AgAl<sub>5</sub> in P-1, #2
functional: EAM (force field)
bulk modulus B: 91 GPa

Ge<sub>4</sub>C in C2/m, #12
functional: r2SCAN
ρ: 5.580 g cm⁻³
⟨d<sub>NN</sub>⟩: 2.108 Å
cell length a: 19.21 Å
b-axis lattice constant: 3.687 Å
unit-cell parameter c: 5.277 Å
conventional unit-cell parameter β: 105.5 deg